## orthorhombic CsAgSe₄ (cesium silver selenide) (P2₁2₁2₁, #19), (010) slab, thickness t = 8.9 Å
SevenNet-l3i5 (machine-learned potential) results
remark: doubtful: the cell's symmetry or starting geometry may have kept it from a lower structure
surface energy: 0.11 J m-2

## monoclinic HfSTe (P2₁/m, #11), atomically thin sheet, 2 monolayers
r2SCAN+rVV10 results
remark: doubtful: the gap is so narrow that the bands may be crossed or inverted
computed band gap Eg: 0.12 eV

## monoclinic Cd₃S₃TeZn (Cm, #8)
DFT (LDA) results
remark: doubtful: the gap is so narrow that the bands may be inverted
hole effective mass (harmonic mean over directions): 0.172 m_e

## Y3Ag2In (P4/mmm), (110) surface, 5.1 Å film
DFT-PBEsol results
E_vac − EF: 3.39 eV

## tetragonal In₃Ga₂Sb₅ (indium gallium antimonide) (I-4m2, #119), (100) slab, thickness t = 9.0 Å
DFT-r2SCAN results
electron affinity (EA): 4.01 eV

## rhombohedral Sr-Ca-Mg-Au compound SrCa₂MgAu₄ (R-3m, #166)
DFT-r2SCAN results
length of lattice vector a: 5.022 angstrom
c-axis lattice parameter: 26.07 angstrom

## Au2SnBi2 (P21/m), (010) surface, 8.6 Å film
OFR2 results
computed band gap Eg: 0.00 eV

## monoclinic Pb₇S₃SeTe₃ (Cm, #8), neutral V_Te (site 1 of 3), 42-atom cell, chemical potentials of the pure elements
DFT-HSE06 results
remark: doubtful: it includes the strain energy of another functional's geometry
formation energy: 2.11 eV

## SnTaNbO6 (Cm), neutral O vacancy (site 4 of 6), 27-atom cell, from the pure elements
DFT-PBEsol results
formation energy: 5.17 eV

## cubic Sr₃LaFe₄O₁₂ (strontium lanthanum iron oxide) (Im-3m, #229), neutral La_Sr, 40-atom cell, chemical potentials of the pure elements
BEEF-vdW results
remark: doubtful: it includes the strain energy of another functional's geometry
formation energy: -2.20 eV

## La4Au3Ag (Pm)
r2SCAN+rVV10+SOC results
N(E) within ~0.4 eV of EF: 0.820 states/eV per atom

## rhombohedral Cr-Ga compound CrGa₄ (R-3m, #166), Co_Cr, 1/5 substitution
DFT-HSE06 results
N(E) within ~0.4 eV of EF: 0.217 states/eV per atom

## monoclinic As₂InPd₇Sb₂ (C2/m, #12), neutral V_Pd (6-fold site), 48-atom cell, chemical potentials of the pure elements
DFT-HSE06 results
remark: doubtful: it includes the strain energy of another functional's geometry
formation energy: 1.81 eV

## Pt5Ni (Pm)
DFT-r2SCAN results
remark: doubtful
net magnetization: 0.33 μ_B/atom

## tetragonal Hf-Zn compound Hf₅Zn₃ (P4/mmm, #123), (110) slab, thickness t = 6.8 Å
DFT-r2SCAN results
surface energy: 2.01 J m-2

## tetragonal Pt-Pd-Au compound PtPd₉Au₂ (P4/mmm, #123)
DFT-r2SCAN results
N(E) within ~0.4 eV of EF: 1.439 states/eV per atom